- amorphous gallium-zinc oxide (1:1 Ga:Zn), O atom (bonded to 2 Ga and 1 Zn; 3.72 Å from the defect) at an O vacancy with one H 2.4 Å away (charge -1; as H on metal; the missing O was bonded to 1 Ga and 2 Zn; the metals nearest to the vacant site are Ga at 1.4 Å, Zn at 1.6 Å, Zn at 1.7 Å, Ga at 3.3 Å and Ga at 3.4 Å): r2SCAN (remark: such values missed their lab check; a learned potential made the glass; metals trap two of the electrons) quadrupole coupling C_Q of ¹⁷O 6.20 MHz, field-gradient asymmetry η 0.46
- amorphous indium-gallium oxide (1:2 In:Ga), O atom (bonded to 2 In and 1 Ga; 3.07 Å from the defect) at an O vacancy holding one H (charge +1; as H on metal; the missing O was bonded to 2 In and 1 Ga; nearest metals Ga at 1.9 Å, In at 2.7 Å, Ga at 3.0 Å, Ga at 3.2 Å and In at 3.2 Å): r2SCAN (remark: such values missed their lab check; a learned potential made the glass) quadrupole coupling C_Q of ¹⁷O 5.88 MHz, field-gradient asymmetry η 0.28
- amorphous gallium-zinc oxide (5:1 Ga:Zn), O atom (bonded to 2 Ga and 1 Zn at 1.83 to 1.94 Å), pristine structure from quench run 4: HSE06 on r²SCAN geometries (remark: such values missed their lab check; a learned potential made the glass) quadrupole coupling C_Q of ¹⁷O 4.98 MHz
- amorphous InGaZnO_x (In/Ga/Zn molar ratio 3/1/1), O atom (of a hydroxyl; neighbours Ga at 1.88 Å (which has 4 O), Zn at 2.15 Å (5 O), In at 2.32 Å (6 O); H at 1.023 Å; 1.02 Å from the defect) at interstitial H (charge +1; as a hydroxyl; nearest metals In at 2.5 Å, Ga at 2.6 Å, Zn at 2.6 Å, In at 2.6 Å and In at 2.7 Å): HSE06 on r²SCAN geometries (remark: such values missed their lab check; a learned potential made the glass) quadrupole coupling C_Q of ¹⁷O -3.80 MHz, field-gradient asymmetry η 0.75
- amorphous indium-gallium oxide (3:1 In:Ga), O atom (bonded to 2 In and 1 Ga; 3.85 Å from the defect) at two interstitial H from a split H2 (charge 0; as one H on metal and a hydroxyl; the metals nearest to either H are In at 1.9 Å, In at 2.4 Å, Ga at 2.4 Å, In at 2.5 Å and In at 2.9 Å): r2SCAN (remark: such values missed their lab check; a learned potential made the glass) quadrupole coupling C_Q of ¹⁷O 3.70 MHz, field-gradient asymmetry η 0.63
- amorphous InGaZnO_x (In/Ga/Zn molar ratio 5/1/6), O atom (bonded to 2 In, 1 Ga and 1 Zn; 3.32 Å from the defect) at an O vacancy holding two H (charge +2; as one H on metal and a hydroxyl; the missing O was bonded to 2 In and 1 Ga; nearest metals Ga at 1.8 Å, In at 2.3 Å, In at 2.4 Å, Zn at 3.4 Å and Zn at 3.7 Å): LAK on r²SCAN geometries (remark: such values missed their lab check; a learned potential made the glass; the sign means little, as η is near 1) quadrupole coupling C_Q of ¹⁷O -2.71 MHz
- amorphous gallium-zinc oxide (1:2 Ga:Zn), O atom (bonded to 1 Ga and 2 Zn; 2.68 Å from the defect) at an O vacancy (charge +2; the missing O was bonded to 4 Zn; nearest metals Zn at 2.4 Å, Zn at 2.5 Å, Zn at 2.7 Å, Zn at 2.8 Å and Zn at 3.2 Å): LAK on r²SCAN geometries (remark: such values missed their lab check; a learned potential made the glass) quadrupole coupling C_Q of ¹⁷O 3.25 MHz
- amorphous In-Ga-Zn oxide (In:Ga:Zn = 4:1:1), O atom (bonded to 2 In, 1 Ga and 1 Zn at 1.84 to 2.30 Å), defect-free, quenched sample 6: HSE06 on r²SCAN geometries (remark: such values missed their lab check; a learned potential made the glass) quadrupole coupling C_Q of ¹⁷O -2.95 MHz
- amorphous InGaZnO_x (In/Ga/Zn molar ratio 1/2/1), O atom (bonded to 1 In and 2 Ga; 2.68 Å from the defect) at interstitial H (charge -1; as H on metal; nearest metals Ga at 1.5 Å, Zn at 2.3 Å, Ga at 3.1 Å, Ga at 3.2 Å and Ga at 3.2 Å): r2SCAN (remark: such values missed their lab check; a learned potential made the glass; usually not the lowest form at this charge) quadrupole coupling C_Q of ¹⁷O 6.06 MHz, field-gradient asymmetry η 0.17
- amorphous In-Ga oxide (In:Ga = 2:1), O atom (bonded to 2 In and 1 Ga at 1.84 to 2.10 Å), defect-free, quenched sample 4: r2SCAN (remark: such values missed their lab check; a learned potential made the glass) quadrupole coupling C_Q of ¹⁷O 6.08 MHz, field-gradient asymmetry η 0.76
- amorphous gallium-zinc oxide (2:1 Ga:Zn), O atom (bonded to 2 Ga and 1 Zn at 1.84 to 2.04 Å), pristine structure from quench run 8: HSE06 on r²SCAN geometries (remark: such values missed their lab check; a learned potential made the glass) quadrupole coupling C_Q of ¹⁷O 5.46 MHz
- amorphous indium-gallium oxide (1:1 In:Ga), O atom (bonded to 3 In; 2.95 Å from the defect) at an O vacancy holding two H (charge +2; as one H on metal and a hydroxyl; the missing O was bonded to 2 In and 2 Ga; nearest metals Ga at 2.0 Å, In at 2.3 Å, Ga at 2.3 Å, In at 3.0 Å and In at 3.3 Å): HSE06 on r²SCAN geometries (remark: such values missed their lab check; a learned potential made the glass) quadrupole coupling C_Q of ¹⁷O 4.27 MHz
- amorphous In-Zn oxide (In:Zn = 5:1), O atom (bonded to 4 In; 3.48 Å from the defect) at interstitial H (charge -1; as H on metal; nearest metals In at 1.8 Å, In at 2.3 Å, In at 2.4 Å, In at 3.6 Å and In at 3.7 Å): HSE06 on r²SCAN geometries (remark: such values missed their lab check; a learned potential made the glass; usually not the lowest form at this charge; includes a lasting rearrangement of the glass) quadrupole coupling C_Q of ¹⁷O 2.10 MHz
- amorphous Ga-Zn oxide (Ga:Zn = 1:5), O atom (bonded to 1 Ga and 3 Zn; 2.87 Å from the defect) at interstitial H (charge -1; as H on metal; nearest metals Zn at 1.7 Å, Zn at 1.7 Å, Ga at 2.9 Å, Zn at 3.2 Å and Zn at 3.2 Å): HSE06 on r²SCAN geometries (remark: such values missed their lab check; a learned potential made the glass; usually not the lowest form at this charge) quadrupole coupling C_Q of ¹⁷O 1.64 MHz
- amorphous In-Ga-Zn oxide (In:Ga:Zn = 1:4:1), O atom (bonded to 3 Ga; 3.63 Å from the defect) at an O vacancy (charge 0; the missing O was bonded to 1 In, 1 Ga and 2 Zn; nearest metals Zn at 1.7 Å, In at 1.7 Å, Zn at 1.8 Å, Ga at 2.4 Å and Ga at 3.6 Å): LAK on r²SCAN geometries (remark: such values missed their lab check; a learned potential made the glass) quadrupole coupling C_Q of ¹⁷O 5.98 MHz
- amorphous InGaZnO_x (In/Ga/Zn molar ratio 2/1/3), O atom (bonded to 2 In and 1 Ga at 1.84 to 2.17 Å), pristine structure from quench run 3: r2SCAN (remark: such values missed their lab check; a learned potential made the glass) quadrupole coupling C_Q of ¹⁷O 5.20 MHz, field-gradient asymmetry η 0.21
- amorphous InGaZnO_x (In/Ga/Zn molar ratio 3/2/1), O atom (bonded to 2 In and 2 Ga; 3.29 Å from the defect) at interstitial H (charge -1; as H on metal; nearest metals In at 1.8 Å, In at 2.2 Å, Ga at 3.0 Å, Zn at 3.6 Å and In at 3.7 Å): r2SCAN (remark: such values missed their lab check; a learned potential made the glass; usually not the lowest form at this charge; includes a lasting rearrangement of the glass) quadrupole coupling C_Q of ¹⁷O 3.31 MHz, field-gradient asymmetry η 0.60
- amorphous In-Ga-Zn oxide (In:Ga:Zn = 1:3:6), O atom (bonded to 1 Ga and 2 Zn; 2.92 Å from the defect) at interstitial H (charge -1; as H on metal; nearest metals Zn at 1.6 Å, Zn at 1.7 Å, Zn at 2.8 Å, Zn at 2.8 Å and Ga at 2.9 Å): HSE06 on r²SCAN geometries (remark: such values missed their lab check; a learned potential made the glass; usually not the lowest form at this charge; includes a lasting rearrangement of the glass) quadrupole coupling C_Q of ¹⁷O 3.58 MHz
- amorphous indium-zinc oxide (1:2 In:Zn), O atom (bonded to 1 In and 3 Zn at 1.91 to 2.12 Å) (the lower in coupling of 2 such), pristine structure from quench run 7: HSE06 on r²SCAN geometries (remark: such values missed their lab check; a learned potential made the glass) quadrupole coupling C_Q of ¹⁷O 3.01 MHz
- amorphous In-Ga-Zn oxide (In:Ga:Zn = 2:3:1), O atom (bonded to 1 In and 2 Ga at 1.84 to 2.12 Å), defect-free, quenched sample 7: r2SCAN (remark: such values missed their lab check; a learned potential made the glass) quadrupole coupling C_Q of ¹⁷O 5.61 MHz, field-gradient asymmetry η 0.16
- amorphous indium-zinc oxide (1:5 In:Zn), O atom (neighbours Zn at 1.90 Å (which has 4 O), Zn at 2.06 Å (4 O), In at 2.15 Å (3 O), In at 2.42 Å (6 O); 2.44 Å from the defect) at an O vacancy with one H 3.5 Å away (charge -1; as H on metal; the missing O was bonded to 1 In and 3 Zn; the metals nearest to the vacant site are In at 1.6 Å, Zn at 1.9 Å, Zn at 2.6 Å, Zn at 2.6 Å and Zn at 3.0 Å): LAK on r²SCAN geometries (remark: such values missed their lab check; a learned potential made the glass; metals trap two of the electrons, and in HSE06 such forms are almost never as stable as charge +1; includes a lasting rearrangement of the glass) quadrupole coupling C_Q of ¹⁷O 2.11 MHz, field-gradient asymmetry η 0.48
- amorphous InGaZnO_x (In/Ga/Zn molar ratio 5/1/3), O atom (bonded to 2 In and 2 Zn; 3.22 Å from the defect) at an O vacancy with one H 3.8 Å away (charge -1; as H on metal; the missing O was bonded to 1 Ga and 2 Zn; the metals nearest to the vacant site are In at 1.6 Å, In at 1.8 Å, Zn at 1.9 Å, Zn at 3.5 Å and In at 3.6 Å): LAK on r²SCAN geometries (remark: such values missed their lab check; a learned potential made the glass; it may ionize in a larger cell; metals trap two of the electrons, and in HSE06 such forms are almost never as stable as charge +1) quadrupole coupling C_Q of ¹⁷O 2.83 MHz
- amorphous indium-zinc oxide (2:1 In:Zn), O atom (bonded to 3 In and 1 Zn; 3.15 Å from the defect) at an O vacancy (charge +2; the missing O was bonded to 4 In and 1 Zn; nearest metals In at 2.3 Å, In at 2.3 Å, Zn at 2.4 Å, In at 2.4 Å and In at 2.5 Å): HSE06 on r²SCAN geometries (remark: such values missed their lab check; a learned potential made the glass) quadrupole coupling C_Q of ¹⁷O -3.21 MHz
- amorphous indium-zinc oxide (1:3 In:Zn), O atom (bonded to 1 In and 3 Zn; 2.92 Å from the defect) at interstitial H (charge +1; as a hydroxyl; nearest metals Zn at 2.2 Å, Zn at 2.3 Å, Zn at 2.5 Å, Zn at 2.7 Å and Zn at 2.7 Å): r2SCAN (remark: such values missed their lab check; a learned potential made the glass) quadrupole coupling C_Q of ¹⁷O -1.47 MHz, field-gradient asymmetry η 0.40
- am-Ga₂O₃, O atom (bonded to 3 Ga at 1.86 to 1.92 Å) (the higher in coupling of 2 such), pristine structure from quench run 6: r2SCAN (remark: such values missed their lab check; a learned potential made the glass) quadrupole coupling C_Q of ¹⁷O 5.98 MHz, field-gradient asymmetry η 0.20